Computed values

When gaseous Te(OH)(OtBu) (name: (tert-butoxo)(hydroxo)tellurium) is calculated with ωB97X-D3(BJ), the Hirshfeld charge on Te is 0.30 e, the Hirshfeld partial charge of the OH fragment is -0.15 e and the Hirshfeld (stockholder) charge of the t-butoxy moiety is -0.15 e.